Calculated properties

According to r2SCAN+rVV10, Y4PTe3 (I4/mmm) has a density of states at the Fermi level of 0.39 per eV per atom. According to r2SCAN+U, MgCrVO4 (No. 74) has an effective density of states at the valence band edge at 300 K of 1.2e+20 cm⁻³, an energy offset ΔE to the next same-spin valence band of 0.02 eV and an absolute energy difference between the majority- and minority-spin VBMs of 0.72 eV. According to r2SCAN, Co3Ga4 (No. 166) has a product of resistivity and electron mean free path along the least favourable axis of 22.3 ×10⁻¹⁶ Ω m². According to r2SCAN, La2Co3Sn (No. 166) has a ħω_p (intraband, unscreened) of 2.84 eV, a minimum unscreened plasma energy over polarizations of 2.57 eV, an energy of the lowest plasmon mode of 12.72 eV, a solar absorptance αs (opaque) of 44 %, a visible light transmission (VLT) through a 10 nm film of 21 % and a width of the energy range where the principal components of Re ε differ in sign of 0.00 eV. At the r2SCAN+U level, LiMnP4O12 (No. 1) shows an electron effective mass along [110] of 3.2 m0. At the r2SCAN+rVV10 level, FrRaBi (Pnma) shows an energy above the convex hull of 0.0 meV/atom, a ρ_calc of 6.89 g/cm³ and a SOC-corrected formation energy of -0.830 eV/atom. At the r2SCAN level, Sc2FeCu (No. 123) shows an absorption cross section per unit volume of a small sphere in water from 400 to 700 nm of 22 μm²/μm³ and an absorption cross section per unit volume of a small sphere in water from 700 to 1350 nm of 7.4 μm²/μm³. At the r2SCAN level, Ti2Pt2In (No. 136) shows a NN Ti–Pt separation of 2.63 Å and a NN Pt–In separation of 2.85 Å.